Calculated properties

ZnSe [F-43m], in tension along [110], other stresses relaxed
functional: r²SCAN
min. Zn-Se distance at max. stress (neighbors defined at zero strain): 2.41 Å
length of the longest original Zn–Se bond at the stress maximum: 2.73 Å